According to RPBE, a Cu_Ni center in orthorhombic Ni₂Si (#62) (Ni 4c site with nearest-neighbor Si at 2.32 Å) (remark: not checked against measurements) has a ΔE_f relative to the most stable Cu site (Ni-rich limit set by E_f = 0 for a native defect) of 0.93 eV, a ΔE_f relative to the most stable Cu site (Si-rich limit set by E_f = 0 for a native defect) of 0.00 eV and a formation energy relative to the most stable Cu site, at the midpoint of the chemical potential range of 0.00 eV.

At the PBEsol level, Cu on Si's site in ZrSi2 (Cmcm) (the 4c Si site whose nearest neighbor is Si at 2.39 Å) (remark: not checked against measurements) shows a ΔE_f relative to the most stable Cu site (Zr-rich limit set by E_f = 0 for a native defect) of 0.01 eV, a ΔE_f relative to the most stable Cu site (Si-rich limit set by E_f = 0 for a native defect) of 0.81 eV and a formation energy relative to the most stable Cu site, at the midpoint of the chemical potential range of 0.01 eV.

According to RPBE, a Cu_Si center in orthorhombic PtSi (#62) (remark: not checked against measurements; the crystal distorts easily, so it may depend on the cell) has a ΔE_f relative to the most stable Cu site (Pt-rich limit set by E_f = 0 for a native defect) of 0.00 eV, a ΔE_f relative to the most stable Cu site (Si-rich limit set by E_f = 0 for a native defect) of 0.34 eV and a formation energy relative to the most stable Cu site, at the midpoint of the chemical potential range of 0.00 eV.

At the RPBE level, a Cu_Si center in hexagonal VSi₂ (#180) (remark: not checked against measurements) shows a ΔE_f relative to the most stable Cu site (V-rich limit set by E_f = 0 for a native defect) of 0.00 eV, a ΔE_f relative to the most stable Cu site (Si-rich limit set by E_f = 0 for a native defect) of 2.22 eV and a formation energy relative to the most stable Cu site, at the midpoint of the chemical potential range of 0.00 eV.